## monoclinic zirconium(IV) oxide, C-Si pair (CO–SiZr), charge -1, spin 1/2, on the O site with 4 Zr at a mean 2.21 Å, about C1 symmetry, nucleus: O with 3 Zr at 2.04 to 2.17 Å, 3.12 Å from the atom with the most spin
r2SCAN on HSE06 geometries results
remark: this charge is never the stable one; in a test radical the isotropic part was over 25% off the all-electron value
isotropic ¹⁷O hyperfine coupling a: -7.90 MHz
axial ¹⁷O hyperfine coupling b (A∥ = a + 2b): -3.36 MHz